Task: estimate the r²SCAN result for a (001) slab of Pd2TeS3 [P2_1, #4] (film 6.2 angstroms in thickness) (remark: doubtful: the cells may differ in a second way, such as a distortion that only some of them made, so their differences needn't come from the stated change).
Answer: near-Fermi-level density of states (DOS, window half-width ≈ 0.2 eV) 0.161 states/eV per atom

Task: estimate the optB88-vdW result for the (100) surface of Mo4Re [C2/m] (19.1 Å film).
Answer: near-Fermi-level density of states (DOS, window half-width ≈ 0.2 eV) 0.849 states/eV per atom

Task: estimate the LDA result for TaYC2 [R-3m, #166].
Answer: near-Fermi-level density of states (DOS, window half-width ≈ 0.2 eV) 0.171 states/eV per atom, Hill shear modulus 167.6 GPa, isotropic Young's modulus in the Voigt–Reuss–Hill (VRH) scheme 406.7 GPa, single-crystal elastic constant C11 451.6 GPa, single-crystal elastic constant C12 111.4 GPa and single-crystal elastic constant C13 137.7 GPa

Q: What does PBE+D3(BJ) give for a (11-20) slab of Bi2SnZn [R3m, #160] (film 6.9 angstroms in thickness)?
A: The near-Fermi-level density of states (DOS, window half-width ≈ 0.2 eV) is 0.583 states/eV per atom.